Calculated properties

Task: estimate the RPBE result for the (33-62) twin boundary in WC-type MoP (remark: not checked against measurements).
Answer: separation work 2.70 J/m²

Q: What does RPBE give for the Σ65 (740)[001] symmetric tilt grain boundary in fcc Ir (remark: not checked against measurements)?
A: The separation work is 3.83 J/m².